First-principles data

orthorhombic NbRh in Pmma, orthorhombic, (100) single crystal, transport along [010], fully diffuse surface scattering (p = 0) | PBEsol + a Boltzmann size-effect model (remark: not checked against measurements; its bulk resistivity comes from a calculation that missed its lab check; the lattice has imaginary phonons at 295 K in one or more functionals) | square-wire resistivity at 295 K (5 nm wide) 41.0 μΩ cm | square-wire resistivity at 295 K (10 nm wide) 36.3 μΩ cm | square-wire resistivity at 295 K (20 nm wide) 33.8 μΩ cm
tetragonal LuNi2Si2 in I4/mmm, tetragonal, single-crystalline, (110) top surface, in-plane current with I ⟂ [1-11], specularity parameter p = 0 at all surfaces | r2SCAN + a Boltzmann size-effect model (remark: not checked against measurements; its bulk resistivity comes from a calculation that missed its lab check) | square-wire resistivity at 295 K (5 nm wide) 40.1 μΩ cm | square-wire resistivity at 295 K (10 nm wide) 29.0 μΩ cm | square-wire resistivity at 295 K (20 nm wide) 23.4 μΩ cm